When Al2NiCo (Pm) ((001) plane strained biaxially by -0.8%) is calculated with GGA-PBEsol, the mean density of states in a window of roughly ±0.2 eV centred on EF is 0.645 states/eV per atom, the spin polarisation near the Fermi level is -12.53 %, the largest local magnetic moment (spin contribution) is 0.487 Bohr magnetons, the strain energy per atom is 1.733 meV per atom and the mean in-plane normal stress in the tension-positive convention is -2.791 GPa. When ReW3SSe7 (P3m1) is calculated with GFN1-xTB (tight binding) (remark: doubtful: it relaxed to a cell whose proportions differ from the given one's by over 8%), the volume per atom is 18.7 Å³/atom. When α′-V2NaO5 (initialized as orthorhombic Pmn2_1) is calculated with GGA-PBEsol, the magnetization M is 0.12 μB per atom. We ran r2SCAN meta-GGA on TiWAl6 (C2/m) and found that its mean density of states in a window of roughly ±0.2 eV centred on EF is 0.196 states/eV per atom. We ran GGA-PBE on TiZrCa2O6 (P4/mmm) (pressurized to 9 GPa) and found that its volume per atom is 12.4 Å³/atom. When Al8P2As3Sb3 (P3m1) is calculated with PET-MAD-S 1.6 (machine-learned potential), the volume per atom is 24.7 Å³/atom. We ran WC on WHfCSi (R3m) (under uniaxial strain of -1% in the [1-100] direction) and found that its mean density of states in a window of roughly ±0.2 eV centred on EF is 0.433 states/eV per atom and its Fermi velocity averaged over the Fermi surface is 3.935 10⁵ m/s. We ran MACE-MPA-0+D3(BJ) (machine-learned potential) on ordered Mg0.5Zn0.5O (P3m1) and found that its volume per atom is 12.0 Å³/atom. We ran PET-OMat-S (machine-learned potential) on hexagonal-diamond germanium (under uniaxial strain of +2.4% in the [11-20] direction) and found that its strain energy per atom is 3.969 meV per atom and its uniaxial normal stress (compression negative) is 2.259 GPa. We ran r2SCAN meta-GGA on Ta2O5 (Pmm2) (-3% biaxial strain in the (001) plane) and found that its directionally averaged hole effective mass (harmonic mean) is 1.921 m_0 and its mean in-plane normal stress in the tension-positive convention is -11.89 GPa. When ordered Ga0.2Al0.8Sb (Imm2) is calculated with GGA-PBEsol, the volume per atom is 29.2 Å³/atom. When Ga4Al4As7Sb (Pm) (-3% uniaxial strain along [001]) is calculated with HSE06@PBE, the computed VBM–CBM gap is 1.23 eV.